amorphous In-Ga-Zn oxide (In:Ga:Zn = 2:3:1), O atom (neighbours Ga at 1.96 Å (which has 5 O), Zn at 1.98 Å (4 O), In at 2.07 Å (5 O), In at 2.48 Å (6 O)), defect-free, quenched sample 2, 1 eV broadening, energy scale calibrated to ZnO's measured peak by r2SCAN with a full core hole (remark: not checked against measurements; a learned potential made the glass) => O K-edge absorption cross section at the 1st of 3 peaks 0.94 Mb, absolute height of the 2nd of 3 peaks in the oxygen K-edge absorption spectrum 0.75 Mb, maximum cross-section of the 3rd of 3 peaks in the O K-edge absorption spectrum 0.46 Mb
bixbyite In2O3 (space group Ia-3), Mo on In's site next to Si on In's site, charge +2, spin 1, on the In site with 6 O at a mean 2.19 Å and the In site with 6 O at a mean 2.19 Å, about C1 symmetry, nucleus: O with 1 Mo at 1.92 Å and 2 In at 2.14 to 2.17 Å, 1.92 Å from the atom with the most spin by hybrid DFT (HSE06) => principal component of A(¹⁷O) with the smallest absolute value 3.19 MHz, ¹⁷O A-tensor eigenvalue of intermediate magnitude 6.90 MHz, largest-magnitude principal value of the ¹⁷O hyperfine tensor -9.98 MHz, core spin-polarisation contribution to A_iso(¹⁷O) 2.18 MHz
gas-phase dissociation Ge(NMe2)⁺ → Ge + NMe2⁺ (rearranged) by ωB97M-V//ωB97X-D3(BJ) (remark: not checked against measurements; an atom's spin-orbit lowering may be too small) => E_diss at 0 K 2.49 eV
(10-10) surface of AlN with one NH₂ group on each outermost aluminum atom and one hydrogen atom on each outermost nitrogen atom, reaction N-AlMeCl* + H → N-AlCl* + CH4 (ligand's removal by a hydrogen atom; following N-H* + AlMe2Cl → N-AlMeCl* + CH4; the grafted Al is bonded to one N and one NH2 of the surface), 0.93 nm² cell by transition-state theory on HSE06-D3(BJ)//r2SCAN+rVV10 (remark: not checked against measurements) => log10 of the reaction rate per free site (s⁻¹) from the gas phase at 1 Torr and 100 °C -6.1, log10 of the reaction rate per free site (s⁻¹) from the gas phase at 1 Torr and 200 °C -3.7, log10 of the reaction rate per free site (s⁻¹) from the gas phase at 1 Torr and 300 °C -2.1, log10 of the reaction rate per free site (s⁻¹) from the gas phase at 1 Torr and 400 °C -1.0
hydroxylated α-Al2O3(1-102), with 4.1 terminal OH and 4.1 bridging OH per nm², surface Al atom (bonded to 5 O, and to Cl of the adsorbate; 1.6 Å below the adsorbate-free surface's top heavy atom) beside reacted HCl (split into Cl (on Al) and H (on O)), coverage 0.82 per nm² by r2SCAN ΔSCF on r2SCAN+rVV10 geometries (remark: its lab check passed, but had no case like this; its calibration, in a metal, may not carry over; other products may be lower) => Al 2p3/2 BE (vs. E_vac of the adsorbate-free surface, one-point calibration to experiment) 79.41 eV
bare Ta(110), O atom (bonded to 3 Ta of the surface) of adsorbed atomic O, coverage 0.81 per nm² by r2SCAN on r2SCAN+rVV10 geometries => ground-state q_Bader(O) -1.24 e, Bader charge of O with the core hole (hole charge included) -0.81 e, core-hole-induced increase in the adsorbate's Bader electron count (overestimates CT) 0.57
additional Cl atom in a-Ti₄₂C₁₇N₄₁, mean over cells, at the most stable site by DFT (r2SCAN) (remark: a most stable site has a host atom moved to another place, and a lower one may have been missed; a learned potential made the glass) => chlorine–host closest-approach distance 2.44 angstrom, nearest-neighbour count of Cl 4.3
amorphous indium zinc oxide with an atomic In:Zn ratio of 1:5, 13 O atoms (those within 4 Å of the defect) at an O vacancy holding two H (charge 0; as two H on metals; the missing O was bonded to 4 Zn; nearest metals Zn at 1.7 Å, Zn at 2.0 Å, Zn at 2.1 Å, Zn at 2.6 Å and In at 3.1 Å) by DFT (r2SCAN) (remark: not checked against measurements; a learned potential made the glass) => average defect-induced change in the initial-state O 1s binding energy of the same atoms -0.02 eV